## rhombohedral InAlNSb (space group R3m)
DFT-LDA results
cell length a: 3.826 Å
lattice parameter c: 19.55 Å

## orthorhombic ScNbN$_{2}$Br$_{2}$ (space group Pmm2)
PBE+D3(BJ) results
cell length a: 3.498 Å
unit-cell edge length b: 4.008 Å
lattice parameter c: 8.501 Å
density: 4.538 g cm⁻³
mean nearest-neighbor separation: 2.260 Å
avg. interlayer spacing: 8.501 Å

## LuAlO3 (space group R3m), Ti substituting for Lu, 1 in 7
DFT (PBE) results
cell length a: 3.349 Å
lattice parameter c: 17.64 Å
⟨d$_{NN}$⟩ (dopant site, 6-fold coordination): 2.096 Å
per-atom volume change ΔV/V$_{0}$: -2.230 %

## TiMo2TaS8 (space group Pmm2)
r2SCAN+D3(BJ) results
cell length a: 3.239 Å
unit-cell edge length b: 12.16 Å
lattice parameter c: 5.655 Å

## cubic MoSBr (space group F$\bar{4}$3m)
DFT (PBE) results
cell length a: 10.06 Å
density: 5.417 g cm⁻³
mean nearest-neighbor separation: 2.496 Å
shortest interatomic distance d$_{min}$: 2.351 Å

## PbSe, thin (110)-oriented layer, ca. 15 Å thick
DFT-LDA results
cell length a: 4.265 Å
unit-cell edge length b: 6.031 Å
mean nearest-neighbor separation: 2.929 Å
vertical distance between the top and bottom atoms: 12.76 Å

## SnC7 (space group P-43m), Al substituting for Sn, 1 in 4
r2SCAN meta-GGA results
cell length a: 3.971 Å
⟨d$_{NN}$⟩ (dopant site, 4-fold coordination): 1.821 Å
per-atom volume change ΔV/V$_{0}$: -3.308 %

## cubic SrZrO$_{3}$
DFT (PBEsol) results
cell length a: 4.134 Å
density: 5.333 g cm⁻³
mean nearest-neighbor separation: 2.238 Å
average nearest-neighbor distance around Zr (CN = 6): 2.067 Å
experiment: a = 4.154 Å (cubic perovskite, high-temperature phase, stable above 1360 K), density 5.48 g/cm³ (cubic, theoretical density)

## monoclinic Ga$_{2}$AlAs$_{3}$ (space group Cm)
DFT (PBE) results
cell length a: 7.048 Å
unit-cell edge length b: 12.21 Å
lattice parameter c: 4.076 Å

## orthorhombic In$_{3}$Al$_{2}$AsSb$_{4}$ (space group Imm2)
r2SCAN meta-GGA results
cell length a: 4.451 Å
unit-cell edge length b: 4.469 Å
lattice parameter c: 31.49 Å
density: 5.092 g cm⁻³
mean nearest-neighbor separation: 2.694 Å
average nearest-neighbor distance around In (CN = 4): 2.787 Å

## TiNbSi4 (space group C2), Ta substituting for Ti, 1 in 5
DFT (PBEsol) results
cell length a: 3.527 Å
unit-cell edge length b: 13.68 Å
lattice parameter c: 3.573 Å
⟨d$_{NN}$⟩ (dopant site, 10-fold coordination): 2.669 Å
per-atom volume change ΔV/V$_{0}$: 0.707 %

## Si5GeN8 (space group Cc), Ga substituting for Si (site 2 of 5), 1 in 10
r2SCAN meta-GGA results
cell length a: 7.857 Å
unit-cell edge length b: 13.73 Å
lattice parameter c: 5.699 Å
⟨d$_{NN}$⟩ (dopant site, 4-fold coordination): 1.876 Å
per-atom volume change ΔV/V$_{0}$: 2.359 %